Calculated properties

Task: estimate the DFT (r2SCAN) result for Sb substituting for Zr (Sb_Zr) in ordered PbZr0.5Ti0.5O3 (space group R3m, No. 160).
Answer: Bader charge of the Sb atom (defect charge +1) 3.07 e